Calculated properties

When the gas-phase dissociation In(NMe2)⁺ → In + NMe2⁺ (rearranged) is calculated with ωB97M-V//ωB97X-D3(BJ) (remark: not checked against measurements), the 0 K dissociation energy is 1.32 eV.
When the gas-phase dissociation MnEt(CO)5⁻ → MnEt(CO)4⁻ (rearranged) + CO is calculated with ωB97M-V//ωB97X-D3(BJ) (remark: not checked against measurements), the 0 K dissociation energy is -0.03 eV.
When the gas-phase dissociation Nb(O)Et3⁻ → NbEt3⁻ (rearranged) + O is calculated with ωB97M-V//ωB97X-D3(BJ) (remark: not checked against measurements), the 0 K dissociation energy is 8.00 eV.
When the gas-phase dissociation TeMe(NiPr2)⁺ → Te(NiPr2)⁺ + CH3 is calculated with ωB97M-V//ωB97X-D3(BJ) (remark: not checked against measurements; a ground state's spin is unsure; spin-contaminated; the ion is at best metastable), the 0 K dissociation energy is 2.30 eV.
When the gas-phase dissociation Co(CO)2(NO)(SMe2)⁺ → Co(CO)(NO)(SMe2) + CO⁺ is calculated with ωB97M-V//ωB97X-D3(BJ) (remark: not checked against measurements; spin-contaminated), the 0 K dissociation energy is 8.60 eV.
We ran ωB97M-V//ωB97X-D3(BJ) on the gas-phase dissociation Fe(cod)⁺ → Fe + cod⁺ (cod: 1,5-cyclooctadiene) (remark: not checked against measurements) and found that its 0 K dissociation energy is 4.06 eV.
When the gas-phase dissociation CrO2(NMe2)2⁺ → CrO2(NMe2)⁺ + NMe2 is calculated with ωB97M-V//ωB97X-D3(BJ) (remark: not checked against measurements; the double hybrid and the other functionals disagree; spin-contaminated), the 0 K dissociation energy is 3.46 eV.
We ran ωB97M-V//ωB97X-D3(BJ) on the gas-phase dissociation W(CO)4(thf)⁺ → W(CO)4 + THF⁺ (thf: tetrahydrofuran) (remark: not checked against measurements; far from the other functionals) and found that its 0 K dissociation energy is 3.98 eV.
When the gas-phase dissociation Ti(NMe2)3(SMe)⁺ → Ti(NMe2)2(SMe) + NMe2⁺ (rearranged) is calculated with ωB97M-V//ωB97X-D3(BJ) (remark: not checked against measurements), the 0 K dissociation energy is 1.85 eV.
We ran ωB97M-V//ωB97X-D3(BJ) on the gas-phase reaction MgCl(NiPr₂)⁻ → MgCl + NiPr₂⁻ (remark: not checked against measurements) and found that its 0 K dissociation energy is 2.80 eV.
When the gas-phase dissociation YH(NMe2)2⁻ → YH(NMe2)⁻ + NMe2 is calculated with ωB97M-V//ωB97X-D3(BJ) (remark: not checked against measurements), the 0 K dissociation energy is 3.31 eV.
When the gas-phase dissociation SbCl2(NEt2)⁺ → SbCl(NEt2) + Cl⁺ is calculated with ωB97M-V//ωB97X-D3(BJ) (remark: not checked against measurements; the ion is at best metastable), the 0 K dissociation energy is 8.52 eV.
We ran ωB97M-V//ωB97X-D3(BJ) on the gas-phase dissociation NbO(OH)(OiPr)2⁺ → Nb(OH)(OiPr)2 + O⁺ (remark: not checked against measurements; a ground state's spin is unsure) and found that its 0 K dissociation energy is 12.05 eV.
When the gas-phase dissociation LaCl2(NHtBu)⁺ (rearranged) → LaCl(NHtBu) + Cl⁺ is calculated with ωB97M-V//ωB97X-D3(BJ) (remark: not checked against measurements), the 0 K dissociation energy is 10.63 eV.
We ran ωB97M-V//ωB97X-D3(BJ) on the gas-phase dissociation Co(CO)2(NO)(NCMe)⁻ (in loosely held pieces) → Co(CO)2(NCMe) + NO⁻ (NCMe: acetonitrile) (remark: not checked against measurements; the ion may have a lower form; spin-contaminated) and found that its 0 K dissociation energy is 2.47 eV.
When the gas-phase dissociation MnCp(CO)(SMe2)⁻ (in loosely held pieces) → MnCp(SMe2)⁻ (as loosely held pieces) + CO is calculated with ωB97M-V//ωB97X-D3(BJ) (remark: not checked against measurements; a ground state's spin is unsure; spin-contaminated), the 0 K dissociation energy is 0.56 eV.